First-principles data

Compound; Symmetry; Case; Method; Remark; Result
MgCd4Se5; Cm; -; hybrid DFT (HSE06); -; shortest nearest-neighbor distance 2.581 Å
AlB2; P6/mmm; substitutional As impurity at the Al site (As_Al), site fraction 1/18; MS0; doubtful: it includes the strain energy of another functional's geometry; substitution energy E_sub 2.64 eV
(110) Nb5Ru3 surface; P4/mmm; d_slab = 9.0 Å; hybrid DFT (HSE06); doubtful: it includes the strain energy of another functional's geometry; γ_surf 2.36 J m⁻²
Sc2Rh4Zn2B; I4/mmm; -; DFT (LDA); -; electronic density of states near the Fermi level (within about 0.4 eV) 0.358 states/eV per atom
HfSn2S4Se2; C2/m; free-standing 2D crystal, thickness of 2 layers; optB86b-vdW; -; calculated band gap 0.44 eV
Y3PtPd2In3; P31m; neutral vacant Y site (Va_Y), 27 atoms per supercell, pure elements as reference; SevenNet-l3i5 (machine-learned potential); -; E_f 2.52 eV
Fe5Co; P2/m; -; DFT (LDA); -; magnetization M 2.26 μB per atom
CrFeNi6; P4/mmm; neutral antisite Fe on the Cr sublattice (Fe_Cr), 32 atoms per supercell, pure elements as reference; PET-OMat-S (machine-learned potential); -; E_f -0.34 eV
WMo5Al2; P-4m2; neutral Mo-on-Al antisite, 32-atom cell; DFT (r2SCAN); -; electronic density of states near the Fermi level (within about 0.4 eV) 0.498 states/eV per atom
TaPt2SSe5; P3m1; substitutional As impurity at the S site (As_S), site fraction 1/4; r2SCAN+D3(BJ); -; "lattice constant a 3.627 Å; lattice constant c 16.76 Å; doped-site bond distance d_avg, averaged over the 3 nearest neighbours 2.483 Å; atomic volume change ΔΩ/Ω_0 -1.047 %"
PbMn2O6; P-31m; -; DFT-PBEsol; "not the ground state; without LO-TO splitting"; highest optical phonon frequency at Γ 627 cm^-1
Ag5Sn; -; thin film exposing the (010) face, parent-cubic {110} orientation, thickness of about 9 Å, with replacement of the outermost silver by gold; DFT (r2SCAN); -; electronic density of states near the Fermi level (within about 0.2 eV) 0.251 states/eV per atom
(100) Zr2TiSi2 surface; P4/mbm; d_slab = 10.2 Å; DFT (r2SCAN); -; "mean distance to the closest neighbouring atom 2.585 Å; film thickness (nucleus to nucleus) 9.021 Å; shortest nearest-neighbor distance 2.402 Å"
MgV2Cl6; C2/m; free-standing 2D crystal, 1L nanosheet; SCAN+rVV10; not the ground state; maximum site-projected spin moment 2.658 μ_B
Nb2C; P-3m1; substitutional Na impurity at the Nb site (Na_Nb), site fraction 1/18; r2SCAN+SOC; doubtful: it includes the strain energy of another functional's geometry; substitution energy E_sub 3.90 eV
La3As2S; Immm; (010) surface, 9.0 Å film; DFT-PBEsol; -; electronic density of states near the Fermi level (within about 0.2 eV) 0.290 states/eV per atom